r2SCAN+rVV10 with HSE06 band edges run on Cu3NbSe4 (110)/RbTbSe2 (10-11) heterojunction (remark: 4f levels left out) finished: valence offset (film less substrate) = 0.118 eV, conduction offset (film less substrate) = -0.272 eV
r2SCAN+rVV10 with HSE06 band edges run on P63/mmc SrCuAs(10-10) on Pm-3m BaSnO3(100) finished: valence offset (film less substrate) = 3.52 eV, conduction offset (film less substrate) = 1.46 eV
r2SCAN with HSE06 band edges run on SrSi contact to Ge (111) finished: electron barrier = 0.510 eV, hole barrier = 0.143 eV
HSE06 with r2SCAN's spin-orbit shift run on 2D heterostructure MoTeS/PbI2 finished: theoretical lower sheet's gap = 2.54 eV, theoretical upper sheet's gap = 1.49 eV
r2SCAN run on HfSi contact to AlGaAs2 (001) finished: interface energy = 1.02 J/m²
r2SCAN+rVV10 run on NbSb2 (20-1)/BaMoO4 (101) interface (remark: this method failed a lab check: work of separation) finished: work of separation = 0.340 J/m²
r2SCAN+rVV10 run on P63/mmc Sm(0001) on Pnma TiSi(001), fit 2 finished: work of separation = 2.75 J/m², shortest distance across = 2.83 Å, contact potential = -0.560 eV
r2SCAN run on hexagonal Hf3GaC2 (P6_3/mmc, no. 194) finished: bulk modulus = 170 GPa
r2SCAN+rVV10 run on Y2SiO5 (10-1)/HfGeO4 (112) interface finished: work of separation = 1.62 J/m², shortest distance across = 1.83 Å, interface dipole = -1.84 eV
r2SCAN+rVV10 run on cubic GeTe (100)/monoclinic Ga2O3 (100) interface finished: work of separation = 0.469 J/m², shortest distance across = 3.11 Å, interface dipole = -0.616 eV
r2SCAN+rVV10 run on cubic BN (100)/BaSnO3 (100) interface finished: work of separation = 2.73 J/m², shortest distance across = 1.37 Å, interface dipole = 0.360 eV
r2SCAN+rVV10 with HSE06 band edges run on CuInSe2 (101)/rhombohedral Al2O3 (01-12) heterojunction finished: valence offset (film less substrate) = 3.00 eV, conduction offset (film less substrate) = -4.45 eV
r2SCAN+rVV10 with HSE06 band edges run on Au (111) on AlP (111)A (remark: this method failed a lab check: a barrier's change between two metals on one substrate) finished: electron barrier = 1.09 eV, hole barrier = 1.18 eV
r2SCAN+rVV10 run on Nb3Ge (110)/WC (10-10) interface finished: work of separation = 4.85 J/m², shortest distance across = 2.04 Å, contact potential = -1.76 eV
r2SCAN+rVV10 run on P63/mmc Ti(0001) on P4/nmm BiOCl(001), fit 2 (remark: this method failed a lab check: work of separation) finished: work of separation = 1.84 J/m²
r2SCAN+rVV10 with HSE06 band edges run on P-3m1 Li2CeP2(0001) on R-3m SnSb2Te4(0001) finished: valence offset (film less substrate) = -0.342 eV, conduction offset (film less substrate) = 0.875 eV
r2SCAN+rVV10 with HSE06 band edges run on RbN3 (112)/MoSe2 (0001) heterojunction finished: valence offset (film less substrate) = -0.651 eV, conduction offset (film less substrate) = 3.51 eV
r2SCAN+rVV10 run on Rb2Se (110)/CuInSe2 (110) interface finished: work of separation = 0.692 J/m², shortest distance across = 2.60 Å, interface dipole = -2.25 eV
r2SCAN+rVV10 run on Pm-3m YPt3(100) on I-42d CuPN2(101) (remark: this method failed a lab check: work of separation) finished: work of separation = 2.97 J/m²
HSE06 with spin–orbit coupling run on In0.1875Al0.6875Ga0.125N/GaN, strained to GaN (10−10) (remark: this method failed a lab check: barrier for holes) finished: hole barrier from the first layer into the second = -0.333 eV
r2SCAN+rVV10 with HSE06 band edges run on AlSb (110)/GeSe (001) heterojunction finished: valence offset (film less substrate) = 0.0235 eV, conduction offset (film less substrate) = 0.246 eV
r2SCAN+rVV10 run on Zn2SiO4 (21-31)/SnSb2Te4 (0001) interface finished: work of separation = 0.446 J/m², shortest distance across = 2.65 Å, interface dipole = 0.984 eV
r2SCAN+rVV10 run on Pr2O2S (0001)/ZrS2 (0001) interface finished: work of separation = 0.394 J/m², shortest distance across = 2.84 Å, interface dipole = -0.400 eV
r2SCAN+rVV10 run on Ta6S (10-1)/triclinic HfZrO4 (001) [baddeleyite (001)] interface finished: shortest distance across = 1.98 Å, interface dipole = -0.261 eV
r2SCAN run on interface between InW and a-HfSiO4 (remark: a learned potential made the glass) finished: work function of the parted electrode = 4.23 eV, unrelaxed work of separation = 0.316 J/m²
HSE06 with spin–orbit coupling run on CdS/Cd0.3125Hg0.6875S, strained to CdS (001) finished: electron barrier from the first layer into the second = -0.806 eV, hole barrier from the first layer into the second = -0.495 eV, theoretical first layer's gap = 2.11 eV, theoretical second layer's gap = 0.808 eV
r2SCAN+rVV10 with HSE06 band edges run on RuAl(110) on ZrO2(110) (polar orthorhombic hafnia structure) finished: electron barrier = 2.01 eV
r2SCAN+rVV10 run on Zr(0001) on Ti2N(110) (anti-rutile structure) finished: work of separation = 3.62 J/m², work of adhesion (at most twice the metal's surface energy) = 3.62 J/m², contact angle = 31.1 degrees, spacing = 1.77 Å
r2SCAN+rVV10 run on tetragonal Ba6Ga2O8(O2) (I4/m, no. 87), partner: Ni(111) finished: work of adhesion to Ni(111) by r2SCAN+rVV10 = 1.34 J/m²
r2SCAN+rVV10 run on NaBr (100)/AlP (110) interface finished: work of separation = 0.259 J/m², shortest distance across = 2.53 Å, interface dipole = -1.66 eV
r2SCAN run on tetragonal InO (I4/mmm, no. 139) finished: shear modulus = 27 GPa, Young's modulus = 75 GPa
r2SCAN+rVV10 run on I4/mcm Ta2Si(101) on P4/mbm V3B2(110), fit 3 finished: work of separation = 5.00 J/m², shortest distance across = 2.02 Å, contact potential = -1.29 eV